Calculated properties

Calculations on GaN in the flat-layer P6_3/mmc-type hexagonal structure (planarity imposed), with Zn on 12.5% and Ge on 12.5% of cation sites (stress-free, one quasi-random Ga36Zn6Ge6N48 cell) with r²SCAN+rVV10 yield an effective coordination number of Ga of 3.5, an average bond length of Ga of 1.937 Å, an effective coordination number of Ge of 4.0, an average bond length of Ge of 1.910 Å, an effective coordination number of Zn of 3.5 and an average bond length of Zn of 1.996 Å.